Computed values

MgY2Co2 in Immm, at 1.5 GPa by DFT-HSE06 => volume per atom 19.0 Å^3/atom
RuRh3Ga4 in P4/mmm by DFT-HSE06 => mean density of states in a window of roughly ±0.2 eV centred on EF 0.156 states/eV per atom